Cu₂ZnCl₄ [I4̄2m]; r²SCAN; mass per unit volume 3.665 g/cc; mean nearest-neighbour distance 2.291 angstrom; lattice parameter a 5.368 angstrom; cell parameter along the c axis 10.51 angstrom; mean distance d_avg of the 3 nearest atoms from the Cl site 2.306 angstrom
Sc₂GeTe [R3̄m]; PET-OMat-S (machine-learned potential); formation energy from the elements -1.03 eV per atom